Calculated properties

| compound | space group | case | functional | result |
|---|---|---|---|---|
| alpha-quartz silicon dioxide | P3221, #154 | hafnium at the silicon position paired with a copper interstitial, charge state +2, total spin 1/2, approximate point group C1 | HSE06 | net unpaired spin on all copper atoms combined 0.78 electrons; net unpaired spin on all hafnium atoms combined 0.00 electrons; net unpaired spin on all oxygen atoms combined 0.22 electrons; net unpaired spin on all silicon atoms combined 0.00 electrons |
| wurtzite zinc(II) oxide | - | copper at the zinc position paired with gallium at the zinc position, charge state +1, total spin 1/2, approximate point group C1 | PBEsol on HSE06 geometries | net unpaired spin on all copper atoms combined 0.58 electrons; net unpaired spin on all gallium atoms combined 0.00 electrons; net unpaired spin on all oxygen atoms combined 0.37 electrons; net unpaired spin on all zinc atoms combined 0.05 electrons |